According to MACE-MPA-0 (machine-learned potential), Fe<sub>3</sub>Co<sub>3</sub>Ni<sub>4</sub> (P4mm) has a lowest q = 0 optical phonon frequency ν<sub>opt</sub> (minus sign if imaginary) of 65.62 cm⁻¹.
At the PET-OMat-S (machine-learned potential) level, ZrVC<sub>2</sub> (P4/mmm) shows a lowest q = 0 optical phonon frequency ν<sub>opt</sub> (minus sign if imaginary) of 203.3 cm⁻¹.
At the MACE-MPA-0 (machine-learned potential) level, NbW3O8 (Cm) shows a lowest q = 0 optical phonon frequency ν<sub>opt</sub> (minus sign if imaginary) of 75.16 cm⁻¹.
At the rev-vdW-DF2 level, SnGeO<sub>4</sub> (Cmmm) shows a lowest q = 0 optical phonon frequency ν<sub>opt</sub> (minus sign if imaginary) of 91.10 cm⁻¹.
At the GGA-PBEsol level, FeRu (P4/mmm) (+0.5% uniaxial strain along [100]) (remark: doubtful) shows a lowest q = 0 optical phonon frequency ν<sub>opt</sub> (minus sign if imaginary) of 160.8 cm⁻¹.
At the MACE-MPA-0 (machine-learned potential) level, BC<sub>2</sub>P (P222<sub>1</sub>) shows a lowest q = 0 optical phonon frequency ν<sub>opt</sub> (minus sign if imaginary) of 243.0 cm⁻¹.
At the PET-OMat-S (machine-learned potential) level, TaRe (Cmmm) (+1% uniaxial strain along [010], other dimensions held) shows a lowest q = 0 optical phonon frequency ν<sub>opt</sub> (minus sign if imaginary) of 132.2 cm⁻¹.
According to PET-OMAD-S (machine-learned potential), hexagonal close-packed Pd (+2% biaxial strain in the (10-10) plane, other dimensions held) has a lowest q = 0 optical phonon frequency ν<sub>opt</sub> (minus sign if imaginary) of 60.74 cm⁻¹.
At the Stillinger-Weber (force field) level, Zn6S5Te (P3m1) shows a lowest q = 0 optical phonon frequency ν<sub>opt</sub> (minus sign if imaginary) of 38.19 cm⁻¹.
At the GGA-PBE level, t-ZrO<sub>2</sub> (+2% biaxial strain in the (001) plane, other dimensions held) shows a lowest q = 0 optical phonon frequency ν<sub>opt</sub> (minus sign if imaginary) of -29.35 cm⁻¹, an average high-frequency dielectric constant of 5.514, a n<sub>∞</sub> (orientational average) of 2.348 and a n<sub>e</sub> − n<sub>o</sub> of -0.210. In the lab, ZrO2 (tetragonal, P42/nmc) shows a refractive index of 2.05 (film, visible region, approximate). In the lab, unstrained ZrO2 (phase not stated) shows a size of the birefringence of 0.07. In the lab, unstrained ZrO2 (tetragonal, P42/nmc) shows an electronic permittivity of 4.9 (average over directions).
According to DFT-LDA, a sheet of GaBCO has a lowest q = 0 optical phonon frequency ν<sub>opt</sub> (minus sign if imaginary) of 123.1 cm⁻¹.
At the PET-OMat-S (machine-learned potential) level, Au<sub>5</sub>Sb (R32) shows a lowest q = 0 optical phonon frequency ν<sub>opt</sub> (minus sign if imaginary) of 26.85 cm⁻¹.
According to PET-MAD-S 1.6 (machine-learned potential), Al<sub>5</sub>C<sub>3</sub>As (P6<sub>3</sub>mc) has a lowest q = 0 optical phonon frequency ν<sub>opt</sub> (minus sign if imaginary) of 41.94 cm⁻¹.
According to r²SCAN, CaPd2As2 (I4/mmm) has a lowest q = 0 optical phonon frequency ν<sub>opt</sub> (minus sign if imaginary) of 45.98 cm⁻¹.
At the GGA-PBE level, MgZnO<sub>2</sub> (R3m) shows a lowest q = 0 optical phonon frequency ν<sub>opt</sub> (minus sign if imaginary) of 120.5 cm⁻¹, an average high-frequency dielectric constant of 3.829 and a n<sub>∞</sub> (orientational average) of 1.957.
According to Stillinger-Weber (force field), Cd<sub>2</sub>Zn<sub>2</sub>S<sub>3</sub>Se (R3m) has a lowest q = 0 optical phonon frequency ν<sub>opt</sub> (minus sign if imaginary) of 30.98 cm⁻¹.